DFT results

crystal, symmetry, functional, remark, mixing enthalpy with respect to Fm-3m EuPo and Fm-3m LaPo [meV atom⁻¹]
EuLaPo2, P4/mmm, r2SCAN meta-GGA, doubtful, 10.08